r2SCAN meta-GGA gives Ag2BaBiF8 (Pmn21) a net magnetization of 0.060 T and a spin polarization at EF of -100 %.
r2SCAN meta-GGA gives CaO8P2Pa (P-1) a net magnetization of 0.082 T.